Calculated properties

B substituting for Ru in amorphous Ru<sub>70</sub>Ta<sub>30</sub> (unweighted average over sites) was studied in PBEsol on r²SCAN geometries (remark: the same calculation in r2SCAN missed its lab check; a learned potential made the glass; some hops differ from the host atom's; sites were chosen for an easy hop of the host's atom), where its E<sub>a</sub>(vacancy hop) − E<sub>a</sub>(Ru self-hop), from barrier difference minus vacancy binding equals -0.36 eV.

Nb substituting for Ru in amorphous Ru<sub>72</sub>B<sub>28</sub> (unweighted average over sites) was studied in PBEsol on r²SCAN geometries (remark: the same calculation in r2SCAN missed its lab check; a learned potential made the glass; some hops differ from the host atom's; only 2 sites gave a value; sites were chosen for an easy hop of the host's atom), where its E<sub>a</sub>(vacancy hop) − E<sub>a</sub>(Ru self-hop), from barrier difference minus vacancy binding equals -0.70 eV.